| formula | system | theory | remark | (0/-1) charge transition level above the a-ZrO₂ VBM [eV] |
|---|---|---|---|---|
| V_O with added H near the a-ZrO₂/a-Al₂O₃ interface | 0.6 Å into the amorphous ZrO2 from interface 1 | TASK | one site in one model; the glass itself may hold the carrier; the same calculation in HSE06 missed its lab check | 4.46 |